Calculations on the reaction Al(CH3)2Cl* → Al(CH3)2* + Cl* on Al-terminated θ-CuAl2(001) with harmonic transition-state theory on rev-vdW-DF2 (remark: this method missed its lab check on barriers) yield a log10 of the forward rate constant in s⁻¹ (200 °C) of 8.1, a log10 of the forward rate constant in s⁻¹ (300 °C) of 8.8, a log10 of the forward rate constant in s⁻¹ (400 °C) of 9.3, a log10 of the backward rate constant in s⁻¹ (300 °C, per site at unit coverages) of 12.0 and a log10 of the reaction probability per collision from the gas (300 °C) of 0.0.

With DFT-r2SCAN, we obtain for nickel monosilicide (#62) (MnP-type structure, axes b < a < c, in tension along [001], other stresses relaxed) a volume change (at 1% tensile strain) of 0.4 %, a volume change (at 2.5% tensile strain) of 0.9 %, a volume change (at 5% tensile strain) of 1.8 %, a volume change (at 7.5% tensile strain) of 2.0 %, a volume change (at 10% tensile strain) of 2.6 % and a volume change (at 12.5% tensile strain) of 3.3 %.

With scalar-relativistic r2SCAN, we obtain for an isolated neutral Rb–Nb atom pair (lowest electronic state found) a highest occupied orbital energy (0.3 Å apart) of -2.95 eV, a highest occupied orbital energy (0.35 Å apart) of -4.46 eV, a highest occupied orbital energy (0.4 Å apart) of -4.75 eV, a highest occupied orbital energy (0.45 Å apart) of -5.57 eV, a highest occupied orbital energy (0.5 Å apart) of -4.50 eV and a highest occupied orbital energy (0.6 Å apart) of -4.67 eV.

Calculations on an isolated neutral Ga–Os atom pair (lowest electronic state found, head-on collision, by centre-of-mass energy) with scalar-relativistic CCSD(T) (remark: not checked against measurements; lacks spin-orbit coupling, which matters here; less sure, as one determinant describes the pair poorly) yield a distance of closest approach (at 1 eV) of 1.861 Å and a distance of closest approach (at 30 eV) of 1.387 Å.

Calculations on the etch step (*O)3Si(OH) + H3PO4(g) → (*O)2Si(OH)(OPO(OH)2) + *OH (H3PO4 breaking the Si-O back bond) on α-cristobalite SiO2(101) with 4.9 single silanols per nm² (1.63 nm² cell) with RPBE//r2SCAN+rVV10 (remark: not checked against measurements) yield an adsorption energy before reaction (negative if bound) of -0.62 eV, a reaction energy (from the separated reactants to the product) of 1.15 eV and a reaction energy (from the separated reactants to the product, at the best site found) of 0.08 eV.

Calculations on a Zn atom (neighbours O at 1.91, 1.94, 2.09, 2.17 and 2.29 Å; nearest metal Ga at 2.95 Å; 4.87 Å from the defect) at an O vacancy holding one H (charge 0; as H on metal; the missing O was bonded to 1 In, 1 Ga and 2 Zn; nearest metals Ga at 1.8 Å, Zn at 2.1 Å, In at 2.4 Å, Zn at 2.5 Å and Ga at 3.5 Å) in non-crystalline InGaZnO4 formed by cooling at 3 kelvin per picosecond with HSE06 on r2SCAN geometries (remark: a learned potential made the glass; it may ionize in a larger cell; this form is never the stable one in HSE06) yield a net s spin on the atom (in its PAW sphere) of 0.004 electrons, a net p spin on the atom (in its PAW sphere) of 0.003 electrons and a net d spin on the atom (in its PAW sphere) of 0.001 electrons.

With HSE06 on r2SCAN+rVV10 geometries, we obtain for polar o-Hf0.5Zr0.5O2 with 6.25% of the cations replaced by Ce (clamped to the polar phase's (001) plane at -1% biaxial strain, in its own lowest orientation, one quasi-random Hf15Zr15Ce2O64 cell) (remark: not checked against measurements) an energy relative to the polar Pca21 film of 0.0 meV per formula unit.

With PBE0-D3(BJ), we obtain for the gas-phase reaction GaMe2Br → GaMeBr + Me a Ga-C distance to the leaving ligand in the reactant of 1.944 Å, a total Wiberg-Mayer bond order to the leaving ligand of 0.89, a relaxed force constant of the bond that breaks of 242 N/m, a Bader charge on the leaving ligand in the reactant of -0.37 e and an electronic dissociation energy to unrelaxed fragments of 349 kJ/mol.

Calculations on Mo single atom on pristine 1T-phase PtS2 monolayer, free-standing with r2SCAN+rVV10 (remark: not checked against measurements) yield a barrier to pass through the sheet from its deepest site of 2.20 eV.

Calculations on a tin-on-antimony substitution (SnSb) in indium antimonide-I (with the pure elements as reservoirs) with DFT-HSE06 (remark: an unsure finite-size correction; not checked against measurements) yield a formation energy with Fermi level in mid gap of 0.99 eV, a most stable charge with Fermi level in mid gap of -1 e, a formation energy with Fermi level at valence band top (charge 0) of 1.07 eV and a formation energy with Fermi level at valence band top (charge -1) of 1.17 eV.

With ωB97M-V//ωB97X-D3(BJ), we obtain for the dissociation of gaseous TiOF2⁺ into TiOF and F⁺ (remark: not checked against measurements) a dissociation energy at 0 K of 12.14 eV.

Calculations on a gallium-on-hafnium substitution (GaHf) in HZO (#7) (net spin 0 μB at charge -1 and 1 μB at charge -2) with DFT-HSE06 (remark: one charge is never the lowest (negative U); such values missed their lab check) yield a relaxation energy (charge -1, from the geometry of charge -2) of 1.38 eV, a Huang Rhys factor (charge -1, from the geometry of charge -2) of 35, an effective phonon energy (charge -1, along the -1/-2 configuration coordinate) of 35 meV and an effective phonon energy (charge -2, along the -1/-2 configuration coordinate) of 28 meV.

Calculations on TiO2 (rutile, 16 f.u.) with Sc-for-Ti substitution (×3) and interstitial Sc (×1) (lowest arrangement found, stress-free, space group P1, the ideal rutile cell's axes a ≤ b, single domain at 0 K and fixed strain) with DFT-PBEsol (remark: the same calculation in r2SCAN+rVV10 missed its lab check; the rutile cell can't hold a distortion that may lower it; undoped rutile TiO2 comes out much too soft) yield a mean static permittivity of 53.6, a static permittivity along a of 50.3, a static permittivity along b of 49.7 and a static permittivity along c of 60.8.

Calculations on the splitting of Ru(CO)3(OH2)⁺ in vacuum into neutral Ru(CO)3 and the H2O cation with ωB97M-V//ωB97X-D3(BJ) (remark: not checked against measurements) yield a dissociation energy at 0 K of 6.80 eV.

Calculations on Dy-doped polar orthorhombic Hf0.5Zr0.5O2 (Pca2₁) with Dy on 6.25% of cation sites and charge-compensating vacancies on 1.56% of O sites (stress-free, one quasi-random Hf15Zr15Dy2O63 cell, single domain, axis 1 the long one and 3 along the polarization as counted from fluorite) with DFT-PBEsol (remark: not checked against measurements) yield an elastic constant C11 of 360 GPa, an elastic constant C22 of 370 GPa, an elastic constant C33 of 365 GPa, an elastic constant C23 of 125 GPa, an elastic constant C13 of 116 GPa and an elastic constant C12 of 146 GPa.

With DFT-r2SCAN, we obtain for vacancy-mediated gold diffusion in dimolybdenum nitride (#141) (on Mo's site, paired with a vacancy of Mo) (remark: not checked against measurements; the host's order may not be its lowest; the perfect host can distort, which makes this less sure; may not be converged with the cell's size) a solute-vacancy binding energy (positive if they attract) of 0.72 eV.